WC run on CdCr2TiO6 [R3] finished: magnetic moment = 0.60 μB/atom
r2SCAN run on LaMnGe [Pmmn], spins parallel (remark: doubtful: it relaxed to a cell whose proportions differ from the given one's by over 8%) finished: magnetic moment = 1.29 μB/atom